Crystal  Space group  Case  Method  Result
trigonal SrNiSO₆  No. 149  (0001) in-plane biaxial strain of -0.5%  PBEsol+DMFT  highest long-lived on-site d-electron moment in the paramagnetic (PM) phase 0.049 Bohr magnetons; largest instantaneous d-shell magnetic moment 1.170 Bohr magnetons
tetragonal Ti₃WRu₃Co  No. 99  -  MACE-MPA-0 (machine-learned potential)  c44 88.66 GPa; Poisson's ratio ν_H in the Hill approximation 0.346; isotropic aggregate V_P 5.877 km s⁻¹; polycrystalline transverse sound velocity 2.851 km s⁻¹; Debye temperature from elastic wave velocities 393.0 K